HSE06 run on TaAl [I41/amd], Ga substituting for Al, 1 in 18 finished: substitution energy = 0.11 eV
vdW-DF2 run on CrMoNb₆ [I4/mmm, tetragonal], Cu on the Cr site (Cu_Cr), substituted fraction x = 1/4 (remark: doubtful: it includes the strain energy of another functional's geometry) finished: substitution energy = 0.14 eV
SG4 run on Hf₃NZn₃ [Fd3̄m, cubic], Ag on the Zn site (Ag_Zn) (6-fold site), substituted fraction x = 1/12 (remark: doubtful: it includes the strain energy of another functional's geometry) finished: substitution energy = 0.32 eV
HSE06 run on In₃Rh₂Ti₃ [P6̄2m, hexagonal], Ta on the Ti site (Ta_Ti), substituted fraction x = 1/9 finished: substitution energy = 1.02 eV
r2SCAN run on L12 Pt3Sn [Pm-3m], Pb substituting for Sn, 1 in 8 finished: substitution energy = 1.09 eV
r2SCAN+D3(BJ)-ATM run on hexagonal CdTe, Ga on the Cd site (Ga_Cd), substituted fraction x = 1/18 (remark: doubtful) finished: substitution energy = 1.19 eV
PBEsol run on MgCdSe2 [Pmc21], In substituting for Cd, 1 in 8 finished: substitution energy = 0.99 eV
HSE06 run on Ba2Mg3In4Al [P-4m2], Cd substituting for In (site 3 of 3), 1 in 16 finished: substitution energy = 0.39 eV
PBEsol run on Au₃Ga₄PdY₂ [C222, orthorhombic], Pb on the Ga site (Pb_Ga) (site 2 of 3), substituted fraction x = 1/12 finished: substitution energy = 1.15 eV
optPBE-vdW run on AgCuSn [F-43m], Pb substituting for Ag, 1 in 8 (remark: doubtful: it includes the strain energy of another functional's geometry) finished: substitution energy = 0.16 eV
LDA run on Al₂CdTe₄ [P4̄2m, tetragonal], Zn on the Al site (Zn_Al), substituted fraction x = 1/8 (remark: doubtful: it includes the strain energy of another functional's geometry) finished: substitution energy = 0.91 eV
MACE-MPA-0 (machine-learned potential) run on Zn2SiO4-V [Imma], S substituting for O (site 1 of 4), 1 in 16 finished: substitution energy = 4.42 eV
r2SCAN+SOC run on WMoSi3C5 [R3m], Ge substituting for C (next to 1 Mo and 3 Si), 1 in 20 finished: substitution energy = 2.94 eV
HSE06 run on Si7C [Pm], Mg substituting for Si (site 2 of 7), 1 in 28 (remark: doubtful: it includes the strain energy of another functional's geometry) finished: substitution energy = 1.41 eV
SCAN+rVV10 run on HfO₈SiTi₂ [Cmm2, orthorhombic], vanadium on the Ti site (site 2 of 2), substituted fraction x = 1/4 (remark: doubtful: it includes the strain energy of another functional's geometry) finished: substitution energy = 2.23 eV
HSE06 run on BaPd5 [P6/mmm], La substituting for Ba, 1 in 6 finished: substitution energy = -1.56 eV
SevenNet-l3i5 (machine-learned potential) run on Cs3SO4F [P-43m], Cl substituting for F, 1 in 4 finished: substitution energy = 2.01 eV
r2SCAN+D3(BJ) run on Se₂Zr [P6₃/mmc, hexagonal], I on the Se site (I_Se) (site 2 of 2), substituted fraction x = 1/24 finished: substitution energy = -0.04 eV
optPBE-vdW run on AsGaIn₅P₅ [P3m1, trigonal], Ge on the P site (Ge_P) (site 4 of 5), substituted fraction x = 1/20 (remark: doubtful: it includes the strain energy of another functional's geometry) finished: substitution energy = 1.26 eV
PBEsol run on Al₄As₂PSb [Amm2, orthorhombic], Te on the As site (Te_As), substituted fraction x = 1/12 (remark: doubtful) finished: substitution energy = 0.74 eV
r2SCAN+SOC run on TiSi2-type Al₂Ru, Ag on the Ru site (Ag_Ru), substituted fraction x = 1/8 finished: substitution energy = 3.52 eV
PET-OMat-S (machine-learned potential) run on As₂BiSeY₄ [P2/m, monoclinic], Ta on the Y site (Ta_Y) (next to 3 As, 2 Bi and 1 Se), substituted fraction x = 1/16 finished: substitution energy = 3.52 eV
PBEsol run on half-Heusler RuSbV [F4̄3m, cubic], Ir on the Ru site (Ir_Ru), substituted fraction x = 1/8 finished: substitution energy = -0.24 eV
PET-MAD-S 1.6 (machine-learned potential) run on Sb₂Se₃Sn₆Te [P1̄, triclinic], P on the Se site (P_Se) (site 2 of 2), substituted fraction x = 1/9 finished: substitution energy = 0.99 eV
r2SCAN+SOC run on As₃Ga₃InP [Pmm2, orthorhombic], Pb on the Ga site (Pb_Ga) (next to 3 As and 1 P), substituted fraction x = 1/12 finished: substitution energy = 1.96 eV
r2SCAN run on Al₃Cu₂La₃ [P2₁/m, monoclinic], Zn on the Cu site (Zn_Cu), substituted fraction x = 1/8 finished: substitution energy = -0.31 eV
PBEsol run on NiPd₃Se₄ [P4₂/m, tetragonal], Bi on the Pd site (Bi_Pd) (site 1 of 2), substituted fraction x = 1/12 finished: substitution energy = 0.67 eV
TM run on Hf₆IrSb₂ [P31m, trigonal], Bi on the Sb site (Bi_Sb), substituted fraction x = 1/6 (remark: doubtful: it includes the strain energy of another functional's geometry) finished: substitution energy = 1.10 eV
r2SCAN run on Ca2MgSe3 [Immm], As substituting for Se (site 2 of 2), 1 in 15 finished: substitution energy = 2.97 eV
HSE06 run on HfNiPtZn [I4̄m2, tetragonal], Zr on the Hf site (Zr_Hf), substituted fraction x = 1/8 finished: substitution energy = 0.06 eV
PBEsol+D3(BJ) run on O₂Si [Cc, monoclinic], Br on the O site (Br_O) (site 2 of 4), substituted fraction x = 1/24 (remark: doubtful: it includes the strain energy of another functional's geometry) finished: substitution energy = 5.33 eV
r2SCAN+SOC run on BaCuScSe₃ [Cmcm, orthorhombic], I on the Se site (I_Se) (4-fold site), substituted fraction x = 1/18 (remark: doubtful: it includes the strain energy of another functional's geometry) finished: substitution energy = 1.77 eV